(101) surface of α-cristobalite SiO2 with 4.9 NH2 groups per nm², band of the antisymmetric N-H stretch of NH2 bonded to Si (2 modes per cell) at the reacting site after the step N-H* + HfCl4 → N-HfCl3* + HCl, 1.6 nm² cell / r²SCAN+rVV10 (remark: not checked against measurements; one of several forms of this termination; the product may have lower forms) / per-cell infrared absorption intensity for light polarized normal to the surface: 5.2 km/mol